NaMgSbI6 (P312)
functional: DFT-PBEsol
remark: doubtful
orientationally averaged effective hole mass (harmonic average): 1.222 mₑ